Calculated properties

HSE06 on r²SCAN geometries predicts that an O atom (bonded to 1 In and 2 Ga; 3.17 Å from the defect) at interstitial H (charge +1; as a hydroxyl; nearest metals In at 2.6 Å, In at 2.7 Å, Ga at 3.0 Å, Ga at 3.0 Å and Zn at 3.4 Å) in am-InGaZnO₄ (remark: such values missed their lab check; a learned potential made the glass) has a C_Q (e²qQ/h) of ¹⁷O of 6.15 MHz.